With HSE06 on r2SCAN geometries, we obtain for an O atom (bonded to 1 In, 1 Ga and 2 Zn; 3.21 Å from the defect) at an O vacancy holding two H (charge 0; as two H on metals; the missing O was bonded to 4 In; nearest metals In at 2.1 Å, In at 2.3 Å, In at 2.3 Å, In at 2.5 Å and Zn at 3.5 Å) in low-density a-InGaZnO₄ (ρ = 5.53 g/cm³) (remark: such values missed their lab check; a learned potential made the glass; the structure isn't a minimum in HSE06) a C_Q(¹⁷O) of -3.50 MHz.